Simulation summary

[GW (G₀W₀@PBE)] CsKHCl in P4mm, +2.4% uniaxial strain along [001]: calculated band gap = 5.24 eV
[MS2] SrHfSb2Te2 in P4mm, No. 99, biaxially strained by -0.75% in the (100) plane: calculated band gap = 0.00 eV
[PBE0] PtS2 in P-3m1, No. 164, uniaxially strained by -1.6% along [1-100]: calculated band gap = 1.15 eV [lab value: unstrained PtS2 (P-3m1): band gap 0.95 eV (layer-type structure)]
[revPBE+D3] wurtzite ZnS: calculated band gap = 2.65 eV [lab value: band gap 3.91 eV (2H, 2 K, gap at Gamma)]
[PBEsol] Sn3SiGe4 in Cm, No. 8, uniaxially strained by -1.5% along [010]: calculated band gap = 0.00 eV
[HSE06@PBE] Zn5HgS6 in P3m1, No. 156: calculated band gap = 2.04 eV
[HSE06@PBE] Mg2SiO4 in Pbam, No. 55: calculated band gap = 6.47 eV [lab value: Mg2SiO4 (forsterite, Pnma): optical gap 7.5 eV (single crystal, onset of absorption, possibly excitonic, band gap may be higher, optical transmission)]
[HSE06@PBE] wurtzite AlAs in P63mc: calculated band gap = 2.36 eV [lab value: AlAs (zinc blende, F-43m): band gap 2.2 eV (300 K)]
[LDA] SnGeTe2 in R-3m, No. 166: calculated band gap = 0.15 eV
[B3PW91] Cd3HgS3Se in Pm, No. 6, uniaxially strained by +3% along [001]: calculated band gap = 1.51 eV
[r2SCAN+rVV10] BiSbS3 in C2/m, No. 12: calculated band gap = 0.72 eV
[HSE06] YIn2GaO6 in R3, No. 146, uniaxial ε_[1-100] = +2%, ε⊥ = 0: calculated band gap = 3.31 eV
[GW (G₀W₀@PBEsol)] cubic Li3Bi: calculated band gap = 0.89 eV [lab value: band gap 0.7 eV (thermal gap)]
[PBEsol] MnVAs2Br2 in Pm, at 1 GPa: calculated band gap = 0.00 eV
[HSE06@PBE] SnGe2STe2 in Cm, No. 8, uniaxially strained by -1% along [010]: calculated band gap = 0.85 eV
[PBE0@PBE] CaPbTe2 in P4/mmm: calculated band gap = 2.04 eV